DFT results

Compound, Symmetry, System, Theory, Result, experiment
Tc3Co, R-3m, -, DFT-r2SCAN, bulk modulus 290 GPa, -
Ni6IrSb, Fm-3m, (111) surface, DFT-r2SCAN, surface energy 1.54 J/m2, -
tetragonal Ir2MgCa4ICl, I4/mcm, -, DFT-PBEsol, density 5.44 g/cm³; energy above competing phases 39 meV/atom; states at Fermi level 0.46 per eV per atom, -
orthorhombic Co2CuO3, Immm, -, DFT-r2SCAN, density 6.72 g/cm³; energy above competing phases 277 meV/atom; cohesive energy 4.53 eV/atom; states at Fermi level 0.64 per eV per atom, -
monoclinic Hf2Sc4C5, P2/m, -, DFT-r2SCAN, shear modulus 105 GPa; Young's modulus 255 GPa, -
hexagonal W6TaKS14, P-6, -, r2SCAN+rVV10, magnetic moment 0.00 μB/atom, -
Cu5Hg4Si, Cmmm, (010) surface, DFT-r2SCAN, work function 4.14 eV, -
tetragonal BeFe4As2, I4/mcm, -, DFT-r2SCAN, shear modulus 68 GPa; Young's modulus 171 GPa, -
Rb3NaMg6Sn2O12, C2/m, -, DFT-r2SCAN, formation energy -2.31 eV/atom, -
tetragonal tantalum digermanide (TaGe2), I4/mmm, (001) slab, the study of adsorption in HSE06+D4 (starting from r2SCAN's structures), adsorption energy of H by HSE06+D4 -0.30 eV; adsorption energy of Cl by HSE06+D4 -1.08 eV; adsorption energy of H less that of Cl by HSE06+D4 0.78 eV, -
HfNiAs, R3m, compare: structure, DFT-PBEsol, volume in PBEsol 15.46 Å³ per atom; formation energy in PBEsol -0.795 eV per atom, -
orthorhombic La3BC2O, Cmcm, (001) slab, DFT-r2SCAN, surface energy 0.94 J/m2, -
hexagonal Mo2Ta7RbN10, P-6m2, -, DFT-PBEsol, volume 11.0 Å³/atom, -
orthorhombic RuTi3O8, Immm, -, DFT-r2SCAN, bulk modulus 243 GPa, -
YCo3, R-3m, -, DFT-r2SCAN, formation energy -0.09 eV/atom, -
monoclinic hafnium(IV) iodide (HfI4), C2/c, -, r2SCAN+rVV10, density 5.65 g/cm³; energy above competing phases -224 meV/atom; cohesive energy 3.52 eV/atom, "density = 5.6 g/cm³, cohesive energy = 3.18 eV per atom (heats of formation)"
tetragonal ZrSr2Ge4O12, P4/nbm, -, DFT-r2SCAN, volume 13.8 Å³/atom, -
NbFe10Co18Ni4Cu2Ga13, Pm, -, DFT-r2SCAN, formation energy -0.22 eV/atom, -
Hf3NbSi4As4, C2/m, (001) surface, the study of adsorption in HSE06+D4 (starting from r2SCAN's structures), adsorption energy of H by HSE06+D4 -0.45 eV; adsorption energy of OH by HSE06+D4 0.12 eV; adsorption energy of H less that of OH by HSE06+D4 -0.57 eV, -
Na3ScGe2Se6, C2, -, r2SCAN+rVV10, density 4.04 g/cm³; energy above competing phases 23 meV/atom; cohesive energy 3.75 eV/atom, -
monoclinic CoNi7La16O32, P2/m, -, r2SCAN+U, volume 13.7 Å³/atom, -
monoclinic Mo4ZrHf12Sc7N24, C2, -, DFT-r2SCAN, volume 11.3 Å³/atom, -
rhombohedral Ga3ScO6, R-3, -, DFT-r2SCAN, mean surface energy of the equilibrium shape 1.34 J/m²; share of the equilibrium shape on its main form of face 23 %; flatness of the equilibrium shape 1.2; elongation of the equilibrium shape 1; sphericity of the equilibrium shape 0.95; formation energy of a 5 nm particle -2.377 eV per atom, -
orthorhombic InAuOs2Hf3, Cmmm, -, revTPSS, density 16.01 g/cm³; states at Fermi level 0.42 per eV per atom, -